crystal & symmetry & functional & result \\
\hline
FrY(CO3)2 & C2/c, No. 15 & DFT (r2SCAN) & density-of-states mass of conduction electrons 1.1 m_e; effective density of states in the conduction band at 300 K 3.1e+19 per cm³; energy of the next conduction band above the lowest one 0.25 eV; effective mass (holes) 3.0 m_e; DOS effective mass m*_DOS (holes) 4.8 m_e; effective density of states in the valence band at 300 K 2.7e+20 per cm³ \\
KNa2GaO3 & Pnma, No. 62 & DFT (r2SCAN) & density-of-states mass of conduction electrons 0.39 m_e; effective density of states in the conduction band at 300 K 6.1e+18 per cm³; energy of the next conduction band above the lowest one 1.63 eV; effective mass (holes) 5.9 m_e; DOS effective mass m*_DOS (holes) 5.4 m_e; effective density of states in the valence band at 300 K 3.1e+20 per cm³ \\
HT-clinoenstatite MgSiO3 & - & DFT (r2SCAN) & density-of-states mass of conduction electrons 0.45 m_e; effective density of states in the conduction band at 300 K 7.5e+18 per cm³; energy of the next conduction band above the lowest one 3.06 eV; effective mass (holes) 4.3 m_e; DOS effective mass m*_DOS (holes) 4.5 m_e; effective density of states in the valence band at 300 K 2.4e+20 per cm³ \\
SrCaTe2 & P4/mmm, No. 123 & r2SCAN+rVV10 & density-of-states mass of conduction electrons 0.93 m_e; effective density of states in the conduction band at 300 K 2.3e+19 per cm³; energy of the next conduction band above the lowest one 0.00 eV; effective mass (holes) 0.63 m_e; DOS effective mass m*_DOS (holes) 1.2 m_e; effective density of states in the valence band at 300 K 3.4e+19 per cm³ \\
LiNbCoAl & F-43m, No. 216 & DFT (r2SCAN) & density-of-states mass of conduction electrons 0.84 m_e; effective density of states in the conduction band at 300 K 1.9e+19 per cm³; energy of the next conduction band above the lowest one 0.14 eV; effective mass (holes) 0.40 m_e; DOS effective mass m*_DOS (holes) 1.4 m_e; effective density of states in the valence band at 300 K 4.2e+19 per cm³ \\
W3MoTe2Se6 & P-6m2 & r2SCAN+rVV10 & density-of-states mass of conduction electrons 2.0 m_e; effective density of states in the conduction band at 300 K 7.2e+19 per cm³; energy of the next conduction band above the lowest one 0.00 eV; effective mass (holes) 0.92 m_e; DOS effective mass m*_DOS (holes) 2.4 m_e; effective density of states in the valence band at 300 K 9.4e+19 per cm³ \\
AgTiO(PO4) & Pna2_1, No. 33 & DFT (r2SCAN) & density-of-states mass of conduction electrons 11 m_e; effective density of states in the conduction band at 300 K 8.6e+20 per cm³; energy of the next conduction band above the lowest one 0.00 eV; effective mass (holes) 8.1 m_e; DOS effective mass m*_DOS (holes) 8.6 m_e; effective density of states in the valence band at 300 K 6.3e+20 per cm³ \\
Li2V(CO3)2 & P2_1/c, No. 14 & r2SCAN+U & density-of-states mass of conduction electrons 7.0 m_e; effective density of states in the conduction band at 300 K 4.6e+20 per cm³; energy of the next same-spin conduction band above the lowest conduction band 0.22 eV; effective mass (holes) 11 m_e; DOS effective mass m*_DOS (holes) 15 m_e; effective density of states in the valence band at 300 K 1.4e+21 per cm³ \\
Na6PuO6 & R-3, No. 148 & DFT (r2SCAN) & density-of-states mass of conduction electrons 17 m_e; effective density of states in the conduction band at 300 K 1.8e+21 per cm³; energy of the next same-spin conduction band above the lowest conduction band 0.00 eV; ΔE from CBM to opposite-spin CBM 0.63 eV; DOS effective mass m*_DOS (holes) 19 m_e; effective density of states in the valence band at 300 K 2.1e+21 per cm³ \\
LiCoUS3 & P2_1/m, No. 11 & DFT (r2SCAN) & density-of-states mass of conduction electrons 9.3 m_e; effective density of states in the conduction band at 300 K 7.1e+20 per cm³; energy of the next same-spin conduction band above the lowest conduction band 0.20 eV; effective mass (holes) 5.7 m_e; DOS effective mass m*_DOS (holes) 6.3 m_e; effective density of states in the valence band at 300 K 4e+20 per cm³ \\
Tl3InBr4 & I4/mmm, No. 139 & r2SCAN+rVV10 & density-of-states mass of conduction electrons 0.62 m_e; effective density of states in the conduction band at 300 K 1.2e+19 per cm³; energy of the next conduction band above the lowest one 0.01 eV; effective mass (holes) 0.36 m_e; DOS effective mass m*_DOS (holes) 0.55 m_e; effective density of states in the valence band at 300 K 1e+19 per cm³ \\
C14H20N2O3 & C2 & r2SCAN+rVV10 & density-of-states mass of conduction electrons 9.0 m_e; effective density of states in the conduction band at 300 K 6.8e+20 per cm³; energy of the next conduction band above the lowest one 0.02 eV; effective mass (holes) 7.3 m_e; DOS effective mass m*_DOS (holes) 6.2 m_e; effective density of states in the valence band at 300 K 3.8e+20 per cm³ \\